Simulation summary

Calculations on WAl6 in Cmcm, orthorhombic with DFT-PBEsol yield a bulk modulus B_0 of 105 GPa. Calculations on KAgGaAlO4 in Pc with DFT-r2SCAN yield a ρ_calc of 4.58 g/cm^3, a formation energy ΔE_cp relative to the most competing phases of 67 meV per atom and a cohesive energy of 4.74 eV atom⁻¹. Calculations on HfTi4N5 in R-3m with DFT-r2SCAN yield a ρ_calc of 7.36 g/cm^3, a formation energy ΔE_cp relative to the most competing phases of 29 meV per atom, a cohesive energy of 6.81 eV atom⁻¹ and a DOS at the Fermi level of 0.41 per eV per atom. With DFT-HSE06, we obtain for MgAl4GeN6 in P21 a calculated band gap E_g of 4.9 eV. Calculations on the (010) surface of CsBiO2 in C2/c, monoclinic with DFT-r2SCAN yield an E_surf of 0.1 J m-2. Calculations on CsNi30Sn6Te12 in Cmmm, orthorhombic with r2SCAN+rVV10 yield a ρ_calc of 6.89 g/cm^3, a formation energy ΔE_cp relative to the most competing phases of 26 meV per atom, a cohesive energy of 4.28 eV atom⁻¹ and a DOS at the Fermi level of 0.47 per eV per atom. With r2SCAN+rVV10, we obtain for Tl2HfO3 in Pnma, orthorhombic a ΔE_f of -2.2 eV atom⁻¹. With r2SCANh, we obtain for ThNH in R-3m, rhombohedral a ΔE_f of -1.5 eV atom⁻¹. Calculations on Sb2O3(SO4)2 in R32, rhombohedral with r2SCAN+rVV10 yield a net magnetic moment μ of 0.0 Bohr magnetons per atom. With DFT-r2SCAN, we obtain for the (112) surface of ScNb2Os4Al in P4/mmm, tetragonal a work function of 4.4 eV. With r2SCAN+rVV10, we obtain for KSr2Cr4P4 in P4/nmm, tetragonal a net magnetic moment μ of 0.0 Bohr magnetons per atom. Calculations on Ga8Se9 in P3m1 with DFT-HSE06 yield a calculated band gap E_g of 1.5 eV. Calculations on RbW5ReAsTe7 in P1 with DFT-r2SCAN yield an average volume per atom of 26 A^3/atom. Calculations on the (101) surface of Mg2HgAs2 in Ibca with DFT-r2SCAN yield an E_surf of 0.5 J m-2. Calculations on K15Sc7Ir8O30 in C2/m with DFT-HSE06 yield a calculated band gap E_g of 3.5 eV. Calculations on Sc2Te in Pnma with DFT-r2SCAN yield a ΔE_f of -0.9 eV atom⁻¹.